Computed values

hexagonal Nb₃SbTe₃(123̄0) slab (space group P6₃/m, hexagonal) / r²SCAN+rVV10 / γ_surf 1.0 J/m^2
tetragonal ScPt₆Sb(112) slab (space group P4/mmm, tetragonal) / r²SCAN+rVV10 / E_vac − E_F 5.0 eV
rhombohedral Ce₃Rh₄(415̄0) slab (space group R3̄, rhombohedral) / r²SCAN / γ_surf 1.1 J/m^2
monoclinic Ga₄NbO₈(201̄) slab (space group C2/m, monoclinic) / r²SCAN (remark: with the H2O split) / E_ad of H₂O on a metal(loid) cation -1.51 eV / E_ads(H₂O) − E_ads(NH₃) on a metal or metalloid ion 0.08 eV
monoclinic Zn₂₄Ga₂₄AsO₂₄N₂₃ (space group Cm, monoclinic) / r²SCAN / atomic volume 12 Å³ per atom
tetragonal ordered Ba₀.₅Ca₀.₅O (space group I4₁/amd, tetragonal) / r²SCAN / volumetric mass density 4.93 g/cm^3 / energy relative to competing phases 117 meV per atom / crystal binding energy relative to isolated atoms 5.32 eV per atom
BiTa3O9 (space group Pnma) / HSE / net spin moment 0.0 μ_B/atom
trigonal Sc₃Pt₂ (space group P3̄m1, trigonal) / r²SCAN / atomic volume 20 Å³ per atom
orthorhombic TiV₂O₄ (space group Cmmm, orthorhombic) / HSE / calculated E_g 1.6 eV
monoclinic Zr₂CoAs (space group P2₁/m, monoclinic) / r²SCAN / bulk modulus 138 GPa
orthorhombic V₄P₃ (space group Cmcm, orthorhombic) / r²SCAN / maximum on-site magnetic moment 0.86 μB / saturation magnetic polarisation J_s 0.00 T / abs(P(E_F)) 0.00 % / energy gain of the FM state over the most stable alternative spin configuration -16 meV per magnetic atom
orthorhombic Y₂ThCo(010) slab (space group Pnma, orthorhombic) / r²SCAN / γ_surf 1.1 J/m^2
monoclinic Cs₃FeO₃(010) slab (space group P2₁/c, monoclinic) / r²SCAN / γ_surf 0.3 J/m^2
La3Pt4Ga7 (space group C2/m) / r²SCAN+rVV10 / atomic volume 19 Å³ per atom
monoclinic Hf₃N₂ (space group C2/m, monoclinic) / r²SCAN / bulk modulus 215 GPa
orthorhombic ScNbP(101) slab (space group Pnma, orthorhombic) / r²SCAN / E_vac − E_F 3.5 eV
monoclinic Ge₂SiO₆ (space group C2/c, monoclinic) / r²SCAN / formation energy -2.1 eV per atom
rhombohedral Ca₃CoMnO₆ (space group R3̄c, rhombohedral) / r²SCAN / maximum on-site magnetic moment 2.52 μB / saturation magnetic polarisation J_s 0.00 T / energy gain of the FM state over the most stable alternative spin configuration -5 meV per magnetic atom
rhombohedral Pr₄EuN₅ (space group R3̄m, rhombohedral) / r²SCAN+rVV10 / volumetric mass density 7.56 g/cm^3 / energy relative to competing phases 12 meV per atom / D(E_F) 0.34 per eV per atom
triclinic Ca₄OsN₄ (space group P1̄, triclinic) / r²SCAN / volumetric mass density 4.94 g/cm^3 / energy relative to competing phases 92 meV per atom / crystal binding energy relative to isolated atoms 4.74 eV per atom / D(E_F) 0.10 per eV per atom
Ba2CoF6 (space group I4/mmm) / r²SCAN+U / calculated E_g 3.8 eV
HfMoSi (space group Pnma) / r²SCAN+rVV10 / net spin moment 0.0 μ_B/atom
BiMoO4 (space group Pnna), neutral Bi vacancy / r²SCAN / vacancy-induced Δμ_tot -1.71 μB
RuTeSe (space group P213) / DD-r²SCANH with spin-orbit coupling / calculated E_g 0.9 eV
orthorhombic diuranium pentoxide (space group Pbam, orthorhombic) / r²SCAN / bulk modulus 166 GPa
monoclinic CaRh₃(111̄) slab (space group C2/m, monoclinic) / r²SCAN / γ_surf 1.7 J/m^2
rhombohedral GeSb₂S₄(0001) slab (space group R3̄m, rhombohedral) / r²SCAN+rVV10 / γ_surf 0.1 J/m^2
triclinic sodium orthosilicate (space group P1̄, triclinic) / G0W0 from r²SCAN / calculated lowest direct energy gap at the G0W0 level including spin–orbit interaction 6.85 eV / calculated G0W0+SOC direct–fundamental gap difference 0.09 eV
perovskite SmRhO₃ / HSE (remark: 4f levels left out) / calculated smallest valence-to-conduction band separation at the same k-point 2.40 eV
orthorhombic BaZn₂Sb₂ (space group Pnma, orthorhombic) / r²SCAN / net spin moment 0.0 μ_B/atom
orthorhombic ScCoSn (space group Pnma, orthorhombic) / r²SCAN / atomic volume 19 Å³ per atom
rhombohedral UHfN₂ (space group R3̄m, rhombohedral), neutral point defect v(N), nitrogen chemical potential at its upper limit / r²SCAN / ΔE_f 4.5 eV